DFT results

Compound	Case	Theory	Remark	Result
α-cristobalite SiO2(101) with 4.9 single silanols per nm²	Si atom (in a molecule with no bond to the surface; bonded to O and 3 C) of intact adsorbed SiMe3(OMe), coverage 0.61 per nm²	r2SCAN on r2SCAN+rVV10 geometries	-	ground-state partial charge on Si from Bader analysis 2.90 e; Bader charge on Si in the core-hole state, including the charge of the hole 2.18 e; ΔN_Bader of the adsorbate (core-hole state minus ground state, overestimates charge transfer) 0.06
bare Si(100), with buckled dimers (p(2×2))	surface Si atom (bonded to 3 Si, and to Si of the adsorbate; 0.3 Å below the adsorbate-free surface's top heavy atom) beside reacted SiCl4 (split into Cl3Si (on Si) and Cl (on Si)), coverage 0.85 per nm²	r2SCAN on r2SCAN+rVV10 geometries	other products may be lower	ground-state partial charge on Si from Bader analysis 0.44 e; Bader charge on Si in the core-hole state, including the charge of the hole -1.46 e